| Compound | Symmetry | Theory | Result |
|---|---|---|---|
| Au2 Sr1 Y2 | P4/mbm | DFT (r2SCAN) | number of electrons in occupied 4d states per Y atom 2.1; yttrium 4d band centre (filled states only, Fermi level at zero) -2.03 eV; number of electrons in occupied 5d states per Au atom 9.6; gold 5d band centre (filled states only, Fermi level at zero) -5.01 eV |
| Pd6Cu3Sn | P21/m | DFT (r2SCAN) | number of electrons in occupied 5p states per Sn atom 2.5; tin 5p band centre (filled states only, Fermi level at zero) -4.26 eV |
| Lu(CO₃)(OH) | P2₁2₁2₁ | DFT (r2SCAN) | number of electrons in occupied 5d states per Lu atom 1.1; mean energy of the filled lutetium 5d states measured from the valence band edge -3.36 eV; number of electrons in occupied 4f states per Lu atom 14; mean energy of the filled lutetium 4f states measured from the valence band edge -1.87 eV; number of electrons in occupied 1s states per H atom 0.3; mean energy of the filled hydrogen 1s states measured from the valence band edge -4.79 eV |
| Ba2LaPd4Sn3 | P-4m2 | DFT (r2SCAN) | number of electrons in occupied 4d states per Pd atom 9.4; palladium 4d band centre (filled states only, Fermi level at zero) -3.16 eV; number of electrons in occupied 5s states per Sn atom 1.5; tin 5s band centre (filled states only, Fermi level at zero) -7.42 eV; number of electrons in occupied 5p states per Sn atom 3.1; tin 5p band centre (filled states only, Fermi level at zero) -2.34 eV |
| Al3 Cr1 O6 | Pc | r2SCAN+U | number of electrons in occupied 3p states per Al atom 0.7; mean energy of the filled aluminum 3p states measured from the valence band edge -4.82 eV; number of electrons in occupied 3d states per Cr atom 4.1; mean energy of the filled chromium 3d states measured from the valence band edge -1.99 eV; number of electrons in occupied 2p states per O atom 5.1; mean energy of the filled oxygen 2p states measured from the valence band edge -3.61 eV |
| rock salt terbium monophosphide | - | DFT (r2SCAN) | number of electrons in occupied 5d states per Tb atom 2.0; number of electrons in occupied 3p states per P atom 3.9; phosphorus 3p band centre (filled states only, Fermi level at zero) -2.14 eV |
| PbAs2O6 | P-31m | DFT (r2SCAN) | number of electrons in occupied 4p states per As atom 1.2; mean energy of the filled arsenic 4p states measured from the valence band edge -6.10 eV; number of electrons in occupied 2p states per O atom 4.9; mean energy of the filled oxygen 2p states measured from the valence band edge -3.40 eV |
| C2 Eu1 Mg1 O6 | R3̄ | DFT (r2SCAN) | number of electrons in occupied 2p states per O atom 4.4; mean energy of the filled oxygen 2p states measured from the valence band edge -7.09 eV |
| La3 Ni2 Rh7 | R3̄m | DFT (r2SCAN) | number of electrons in occupied 5d states per La atom 2.2; lanthanum 5d band centre (filled states only, Fermi level at zero) -2.54 eV; number of electrons in occupied 4f states per La atom 0.2; lanthanum 4f band centre (filled states only, Fermi level at zero) -1.71 eV; number of electrons in occupied 3d states per Ni atom 8.8; nickel 3d band centre (filled states only, Fermi level at zero) -1.66 eV |
| orthorhombic manganese germanium nitride | - | DFT (r2SCAN) | number of electrons in occupied 2p states per N atom 4.4; mean energy of the filled nitrogen 2p states measured from the valence band edge -4.10 eV |
| Ag1 F4 H2 | Fddd | r2SCAN+rVV10 | number of electrons in occupied 4d states per Ag atom 9.3; mean energy of the filled silver 4d states measured from the valence band edge -2.01 eV; number of electrons in occupied 1s states per H atom 0.3; mean energy of the filled hydrogen 1s states measured from the valence band edge -7.03 eV; number of electrons in occupied 2p states per F atom 5.6; mean energy of the filled fluorine 2p states measured from the valence band edge -3.10 eV |
| Mg6 Sr1 Y5 | Immm | DFT (r2SCAN) | number of electrons in occupied 4d states per Y atom 2.5; yttrium 4d band centre (filled states only, Fermi level at zero) -1.06 eV |
| Al1 Ir1 U1 | P6̄2m | DFT (r2SCAN) | number of electrons in occupied 3p states per Al atom 1.9; aluminum 3p band centre (filled states only, Fermi level at zero) -3.12 eV |
| In1 Rh4 Sc3 | R3̄m | DFT (r2SCAN) | number of electrons in occupied 5p states per In atom 2.3; indium 5p band centre (filled states only, Fermi level at zero) -3.51 eV |
| Fe1 Ge1 Si30 | P1 | DFT (r2SCAN) | number of electrons in occupied 3p states per Si atom 2.8; mean energy of the filled silicon 3p states measured from the valence band edge -3.41 eV |
| Co8 Fe4 Ga1 Ge3 | R3̄m | DFT (r2SCAN) | number of electrons in occupied 3d states per Fe atom 6.6; iron 3d band centre (filled states only, Fermi level at zero) -3.66 eV; number of electrons in occupied 3d states per Co atom 7.9; cobalt 3d band centre (filled states only, Fermi level at zero) -2.55 eV; number of electrons in occupied 4s states per Ga atom 1.3; gallium 4s band centre (filled states only, Fermi level at zero) -8.06 eV |